Al-terminated NiAl(100) surface with one Al atom at 2.9 Å depth replaced by Ni by BEEF-vdW on rescaled rev-vdW-DF2 geometries (remark: the same calculation in rev-vdW-DF2 missed its lab check on pure metals) → segregation energy (from the like site 5.7 Å deep, negative if this site is favored) -0.29 eV